Crystal & Symmetry & Case & Functional & Result \\
\hline
Ca₂RhGeSn & C2/m & (010) facet, 8.8 Å thick layer & r²SCAN & mean nearest-neighbour distance 2.696 angstrom; extent of the slab's atomic coordinates along the surface normal 7.388 angstrom; minimum atomic pair distance r$_{min}$ 2.355 angstrom \\
EuPd$_{3}$ & - & (111) slab, t ≈ 7 Å, outermost Eu atoms replaced with Y & GGA-PBEsol & mean nearest-neighbour distance 2.840 angstrom; thickness d from the bottommost to the topmost atom 4.691 angstrom; nearest-neighbour distance from a substitution site to the rest of the slab 2.881 angstrom \\
Li4CuNBr2 & Immm & (100) surface, 3.6 Å film & r²SCAN & mean nearest-neighbour distance 2.009 angstrom; extent of the slab's atomic coordinates along the surface normal 4.487 angstrom; minimum atomic pair distance r$_{min}$ 1.740 angstrom \\
MnCo$_{5}$(110) slab & P4/mmm, tetragonal & 5.2 Å thick & GGA-PBEsol & mean nearest-neighbour distance 2.415 angstrom; extent of the slab's atomic coordinates along the surface normal 4.049 angstrom; minimum atomic pair distance r$_{min}$ 2.379 angstrom \\
TaWCo$_{4}$(10$\bar{1}$0) slab & P6$_{3}$mc, hexagonal & 8.1 Å thick & r²SCAN & mean nearest-neighbour distance 2.389 angstrom; extent of the slab's atomic coordinates along the surface normal 6.890 angstrom; minimum atomic pair distance r$_{min}$ 2.195 angstrom \\
ordered InSe$_{0.5}$S$_{0.5}$(100) slab & P2/m, monoclinic & 9.3 Å thick & GGA-PBEsol & mean nearest-neighbour distance 2.595 angstrom; extent of the slab's atomic coordinates along the surface normal 9.085 angstrom; minimum atomic pair distance r$_{min}$ 2.538 angstrom \\
ZrTiCoPd & - & (110) film, about 8 Å thick (on the ordered crystal's own axes), with Fe for the outermost Co & GGA-PBEsol & mean nearest-neighbour distance 2.509 angstrom; thickness d from the bottommost to the topmost atom 6.386 angstrom; nearest-neighbour distance from a substitution site to the rest of the slab 2.306 angstrom \\
Yb2Si2O7 & - & (110) film, about 11 Å thick, with Se for the outermost O & GGA-PBEsol & mean nearest-neighbour distance 1.775 angstrom; thickness d from the bottommost to the topmost atom 11.10 angstrom; nearest-neighbour distance from a substitution site to the rest of the slab 2.290 angstrom \\
Co5GaAl4 & P4/mmm & (110) surface, 6.0 Å film & r²SCAN & mean nearest-neighbour distance 2.413 angstrom; extent of the slab's atomic coordinates along the surface normal 4.411 angstrom; minimum atomic pair distance r$_{min}$ 2.363 angstrom \\
ThPo2Br2 & C2/m & (001) surface, 13.5 Å film & GGA-PBEsol & mean nearest-neighbour distance 2.952 angstrom; extent of the slab's atomic coordinates along the surface normal 11.44 angstrom; minimum atomic pair distance r$_{min}$ 2.881 angstrom \\
WPd$_{3}$(100) slab & Pmmn, orthorhombic & 4.5 Å thick & r²SCAN & mean nearest-neighbour distance 2.551 angstrom; extent of the slab's atomic coordinates along the surface normal 2.655 angstrom; minimum atomic pair distance r$_{min}$ 2.520 angstrom \\
ordered Cd$_{0.8}$Hg$_{0.2}$S$_{0.8}$Se$_{0.2}$(010) slab & Cm, monoclinic & 6.2 Å thick & HSE06 & mean nearest-neighbour distance 2.500 angstrom; extent of the slab's atomic coordinates along the surface normal 4.653 angstrom; minimum atomic pair distance r$_{min}$ 2.459 angstrom \\